Calculated properties

r²SCAN gives BaSrHfPbO6 in F-43m (on the lattice of BaSrHfTiO6) a mean distance to the nearest neighbour of 2.168 Å and a mean distance from the Pb site to its 6 nearest neighbours of 2.059 Å.
PBEsol predicts that AlInCu₂O₄ in P2/m (+1.5% uniaxial strain along [010], other dimensions held) has a mean distance to the nearest neighbour of 1.888 Å, a shortest distance from Al to its first shell of neighbours of 1.900 Å and a longest distance from Al to its first shell of neighbours of 1.997 Å.
r²SCAN+D3(BJ) gives HgGaSSe in R3m (on the lattice of InGaSSe) a mean distance to the nearest neighbour of 2.505 Å and a mean distance from the Hg site to its 4 nearest neighbours of 2.603 Å.
PBE gives Cu₄Nb₅Si₄ in I4/m (+1% biaxial strain in the (001) plane, other dimensions held) a mean distance to the nearest neighbour of 2.462 Å, a shortest distance from Si to its first shell of neighbours of 2.356 Å and a longest distance from Si to its first shell of neighbours of 2.821 Å.
PBEsol gives Zn₄SiS₆ in Cc (on the lattice of Cd4SiS6) a mean distance to the nearest neighbour of 2.295 Å and a mean distance from the Zn site to its 4 nearest neighbours of 2.463 Å.
PBEsol gives Mg14AlGa in Amm2 (+3% shear strain between [100] and [001]) a mean distance to the nearest neighbour of 3.039 Å, a shortest distance from Ga to its first shell of neighbours of 2.998 Å and a longest distance from Ga to its first shell of neighbours of 3.174 Å.
PBE predicts that V₃WO₈ in Pmmm (+6.75% shear strain between [010] and [001]) has a mean distance to the nearest neighbour of 1.946 Å, a shortest distance from W to its first shell of neighbours of 1.928 Å and a longest distance from W to its first shell of neighbours of 1.996 Å.
PBEsol predicts that Ga3Al2P3As2 in R3m (+4.5% shear strain between [0001] and [1-100]) has a mean distance to the nearest neighbour of 2.381 Å, a shortest distance from Al to its first shell of neighbours of 2.367 Å and a longest distance from Al to its first shell of neighbours of 2.437 Å.
PBE predicts that Ti₂LaKO₆ in Amm2 (+1.12% shear strain between [100] and [001]) has a mean distance to the nearest neighbour of 2.060 Å, a shortest distance from K to its first shell of neighbours of 2.753 Å and a longest distance from K to its first shell of neighbours of 2.974 Å.
PBEsol predicts that a sheet of ReMoSe₄ (on the lattice of MoReS4) has a mean distance to the nearest neighbour of 2.495 Å, a height between the outermost atoms of 3.671 Å and a mean distance from the Se site to its 3 nearest neighbours of 2.510 Å.
PBE gives GaIn₂ScO₆ in R3 (-3.6% biaxial strain in the (0001) plane, other dimensions held) a mean distance to the nearest neighbour of 1.996 Å, a shortest distance from Sc to its first shell of neighbours of 2.014 Å and a longest distance from Sc to its first shell of neighbours of 2.155 Å.
PBEsol gives MoNbN₂ in P6̄m2 (on the lattice of WMoN2) a mean distance to the nearest neighbour of 2.163 Å and a mean distance from the Nb site to its 6 nearest neighbours of 2.187 Å.
PBEsol gives Sc4AlN5 in R-3m (+1.8% shear strain between [11-20] and [0001]) a mean distance to the nearest neighbour of 2.171 Å, a shortest distance from N to its first shell of neighbours of 2.095 Å and a longest distance from N to its first shell of neighbours of 2.233 Å.
rev-vdW-DF2 gives Mo₂SSe₂Te in P3m1 (+1.5% biaxial strain in the (0001) plane, other dimensions held) a mean distance to the nearest neighbour of 2.546 Å, a shortest distance from S to its first shell of neighbours of 2.452 Å and a longest distance from S to its first shell of neighbours of 2.452 Å.
PBE gives a sheet of NbCrTe₄ a mean distance to the nearest neighbour of 2.729 Å, a height between the outermost atoms of 3.584 Å, a lattice constant a of 3.691 Å, a lattice constant b of 6.330 Å and a mean distance from the Te site to its 3 nearest neighbours of 2.759 Å.
PBE gives SiGe₇ in Pmm2 (+2.25% shear strain between [100] and [010]) a mean distance to the nearest neighbour of 2.465 Å, a shortest distance from Si to its first shell of neighbours of 2.439 Å and a longest distance from Si to its first shell of neighbours of 2.451 Å.
PBE predicts that Pt₅Pd₃ in I4/mmm (on the lattice of Ni5Pd3) has a mean distance to the nearest neighbour of 2.608 Å and a mean distance from the Pt site to its 12 nearest neighbours of 2.622 Å.
PBEsol gives NdMn2Si2 in I4/mmm (+2.25% uniaxial strain along [110], other dimensions held) a mean distance to the nearest neighbour of 2.492 Å, a shortest distance from Nd to its first shell of neighbours of 3.033 Å and a longest distance from Nd to its first shell of neighbours of 3.266 Å.
r²SCAN predicts that Zn₄Ni₃Cu in I4/mmm (+1.6% biaxial strain in the (001) plane, other dimensions held) has a mean distance to the nearest neighbour of 2.540 Å, a shortest distance from Cu to its first shell of neighbours of 2.540 Å and a longest distance from Cu to its first shell of neighbours of 2.697 Å.
PBE predicts that a sheet of Ga₆Te₃Se₂S (+1% biaxial strain in its plane) has a mean distance to the nearest neighbour of 2.512 Å, a height between the outermost atoms of 5.154 Å, a shortest distance from Se to its first shell of neighbours of 2.497 Å and a longest distance from Se to its first shell of neighbours of 2.552 Å.
PBE gives a sheet of WCu₂S₂Se₂ (-0.8% biaxial strain in its plane) a mean distance to the nearest neighbour of 2.301 Å, a height between the outermost atoms of 2.739 Å, a shortest distance from Se to its first shell of neighbours of 2.381 Å and a longest distance from Se to its first shell of neighbours of 2.453 Å.
PBE gives rock-salt ScAs in Fm-3m (+2% biaxial strain in the (001) plane, other dimensions held) a mean distance to the nearest neighbour of 2.744 Å, a shortest distance from As to its first shell of neighbours of 2.744 Å and a longest distance from As to its first shell of neighbours of 2.799 Å.
PBE+D3(BJ) gives ReMo₂S₅Se in P3m1 (+3.6% shear strain between [1-100] and [0001]) a mean distance to the nearest neighbour of 2.407 Å, a shortest distance from Se to its first shell of neighbours of 2.517 Å and a longest distance from Se to its first shell of neighbours of 2.523 Å.
PBE predicts that a sheet of antimony(III) telluride (Sb₂Te₃) has a mean distance to the nearest neighbour of 2.928 Å, a height between the outermost atoms of 6.523 Å, a lattice constant a of 4.295 Å, a lattice constant b of 10.77 Å and a mean distance from the Te site to its first shell of neighbours of 2.985 Å.
PBEsol predicts that IrRu in P6̄m2 (-3% biaxial strain in the (0001) plane, other dimensions held) has a mean distance to the nearest neighbour of 2.627 Å, a shortest distance from Ru to its first shell of neighbours of 2.627 Å and a longest distance from Ru to its first shell of neighbours of 2.634 Å.
PBEsol predicts that Hg₆SeTe₅ in P3m1 (on the lattice of Cd6SeTe5) has a mean distance to the nearest neighbour of 2.759 Å and a mean distance from the Hg site to its 4 nearest neighbours of 2.774 Å.
rev-vdW-DF2 predicts that VSnHfSe6 in P3m1 (on the lattice of VSnPtSe6) has a mean distance to the nearest neighbour of 2.634 Å and a mean distance from the Hf site to its 6 nearest neighbours of 2.662 Å.
PBEsol predicts that GeGa₂Te₄ in I4̄m2 (on the lattice of GeSb2Te4) has a mean distance to the nearest neighbour of 2.865 Å and a mean distance from the Ga site to its 6 nearest neighbours of 2.955 Å.
PBEsol predicts that Si₂VMo₂N₅ in R3m (+1.5% uniaxial strain along [0001], other dimensions held) has a mean distance to the nearest neighbour of 1.984 Å, a shortest distance from V to its first shell of neighbours of 2.068 Å and a longest distance from V to its first shell of neighbours of 2.248 Å.
PBEsol gives Ca3PCl3 in Pm-3m (+2.4% shear strain between [110] and [001]) a mean distance to the nearest neighbour of 2.813 Å, a shortest distance from Cl to its first shell of neighbours of 2.813 Å and a longest distance from Cl to its first shell of neighbours of 2.813 Å.
PBE+D3(BJ) gives PbMgCl₂Br₂ in Cm (on the lattice of MgCdCl2Br2) a mean distance to the nearest neighbour of 2.608 Å and a mean distance from the Pb site to its 6 nearest neighbours of 2.882 Å.
PBEsol predicts that Ga₂In₂P₃Sb in Amm2 (+1.5% shear strain between [001] and [010]) has a mean distance to the nearest neighbour of 2.461 Å, a shortest distance from P to its first shell of neighbours of 2.388 Å and a longest distance from P to its first shell of neighbours of 2.607 Å.